Relaxed structures from a DFT study of the etch step (*Si)(*SiH)SiBr2 + Br(g) → Si-Br-Si, with the radical bridging the two atoms whose bond has parted (Br• breaking the Si-Si chain bond; once the site has reacted with 1 HBr) on Si(110), with one H on each top Si atom

They can include metastable forms and reference structures, such as a clean host or a free molecule. Learned potentials proposed many of the starting structures, and made any amorphous part.

A slab (Br3H24Si60, net moment 1 μB), relaxed in r2SCAN+rVV10 with the first 24 atoms held:
87
Lattice="11.531 0 0 0 10.8715 0 0 0 27.5" pbc="T T F"
H 0 0.874 6
H 3.844 0.874 6
H 7.687 0.874 6
H 1.922 3.203 6
H 5.766 3.203 6
H 9.609 3.203 6
H 0 6.309 6
H 3.844 6.309 6
H 7.687 6.309 6
H 1.922 8.639 6
H 5.766 8.639 6
H 9.609 8.639 6
Si 0 0 7.214
Si 3.844 0 7.214
Si 7.687 0 7.214
Si 1.922 4.077 7.214
Si 5.766 4.077 7.214
Si 9.609 4.077 7.214
Si 0 5.436 7.214
Si 3.844 5.436 7.214
Si 7.687 5.436 7.214
Si 1.922 9.513 7.214
Si 5.766 9.513 7.214
Si 9.609 9.513 7.214
Si 0.003 1.364 9.123
Si 3.846 1.358 9.132
Si 7.684 1.358 9.133
Si 1.927 2.72 9.13
Si 5.765 2.722 9.13
Si 9.607 2.716 9.121
Si 0 6.793 9.126
Si 3.845 6.789 9.144
Si 7.684 6.797 9.124
Si 1.922 8.147 9.125
Si 5.763 8.153 9.131
Si 9.609 8.151 9.125
Si -0.001 -0.001 11.032
Si 9.602 4.084 11.028
Si 7.687 5.445 11.043
Si 11.529 5.436 11.045
Si 1.913 9.507 11.039
Si 9.613 9.512 11.04
Si 3.838 10.861 11.045
Si 7.684 10.863 11.05
Si 1.923 4.083 11.05
Si 5.771 4.077 11.058
Si 3.851 5.431 11.079
Si 5.762 9.506 11.054
Si 11.517 1.37 12.937
Si 1.927 2.702 12.948
Si 5.756 2.665 12.914
Si 9.595 2.714 12.927
Si 3.841 1.344 12.969
Si 7.683 1.352 12.972
Si 0.006 6.782 12.973
Si 3.874 6.819 12.991
Si 7.714 6.804 12.96
Si 1.918 8.161 12.969
Si 5.796 8.17 12.996
Si 9.629 8.165 12.965
Si 9.587 4.034 14.85
H 6.499 4.619 14.819
Si 7.689 0.003 14.895
Si 11.507 0.036 14.855
Si 1.856 4.003 14.89
Si 7.739 5.446 14.866
Si 11.485 5.376 14.861
Si 5.763 9.54 14.904
Si 9.611 9.533 14.877
Si 1.882 9.56 14.862
Si 3.823 10.855 14.876
Si 3.306 5.819 15.055
H 2.452 6.864 15.667
H 9.629 3.145 16.045
H 3.774 0.838 16.097
H 7.715 0.885 16.1
H 11.519 0.911 16.065
H 1.89 3.17 16.125
H 11.497 6.223 16.091
H 7.748 6.304 16.081
H 5.763 8.66 16.112
H 9.638 8.658 16.088
H 1.827 8.77 16.125
Si 5.343 3.005 16.886
Br 4.731 5.683 16.854
Br 7.254 3.414 18.079
Br 3.899 2.49 18.577

A slab (Br3H24Si60, net moment 1 μB), relaxed in r2SCAN+rVV10 with the first 24 atoms held:
87
Lattice="11.531 0 0 0 10.8715 0 0 0 25" pbc="T T F"
H 0 0.874 6
H 3.844 0.874 6
H 7.687 0.874 6
H 1.922 3.203 6
H 5.766 3.203 6
H 9.609 3.203 6
H 0 6.309 6
H 3.844 6.309 6
H 7.687 6.309 6
H 1.922 8.639 6
H 5.766 8.639 6
H 9.609 8.639 6
Si 0 0 7.214
Si 3.844 0 7.214
Si 7.687 0 7.214
Si 1.922 4.077 7.214
Si 5.766 4.077 7.214
Si 9.609 4.077 7.214
Si 0 5.436 7.214
Si 3.844 5.436 7.214
Si 7.687 5.436 7.214
Si 1.922 9.513 7.214
Si 5.766 9.513 7.214
Si 9.609 9.513 7.214
Si 0.016 1.372 9.11
Si 3.854 1.365 9.131
Si 7.677 1.376 9.125
Si 1.937 2.722 9.123
Si 9.613 2.707 9.112
Si 7.67 6.781 9.124
Si 11.527 6.796 9.117
Si 1.927 8.139 9.117
Si 9.592 8.148 9.122
Si 5.763 8.155 9.125
Si 5.763 2.741 9.18
Si 3.85 6.778 9.155
Si 0.014 0.002 11.006
Si 9.609 4.064 11.019
Si 0.003 5.409 11.008
Si 7.688 5.406 11.034
Si 1.935 9.51 11.016
Si 5.776 9.535 11.026
Si 9.605 9.577 10.988
Si 3.842 10.87 11.042
Si 7.673 0.055 11.061
Si 1.928 4.056 11.057
Si 3.842 5.416 11.1
Si 5.75 4.051 11.185
Si 7.779 6.876 12.841
Si 11.504 1.34 12.925
Si 9.611 2.728 12.944
Si 0.013 6.831 12.855
Si 1.928 8.147 12.921
Si 5.81 8.14 12.902
Si 9.668 8.229 12.874
Si 3.783 1.262 13.024
Si 7.673 1.387 13.029
Si 1.896 2.679 12.961
Si 3.862 6.805 13.001
Si 5.667 2.645 13.157
H 6.678 4.761 14.477
Si 7.929 5.576 14.745
Si 9.738 4.132 14.809
Si 0.047 5.561 14.782
Si 1.844 9.457 14.841
Si 5.829 9.452 14.823
Si 9.634 9.497 14.837
Si 11.521 10.869 14.84
Si 1.687 3.922 14.923
Si 3.838 10.646 14.863
Si 7.715 10.824 14.874
Si 4.365 5.886 15.147
Si 5.278 3.726 15.317
H 5.574 6.697 15.435
H 0.942 3.002 15.833
H 7.772 6.352 16
H 11.528 6.414 16.003
H 1.711 8.598 16.045
H 9.649 8.579 16.016
H 7.718 0.752 16.131
H 11.524 0.844 16.069
H 9.771 3.328 16.06
H 5.885 8.647 16.076
H 3.903 0.42 16.188
Br 3.612 2.845 16.672
Br 6.836 3.425 16.936
Br 3.179 6.438 16.97
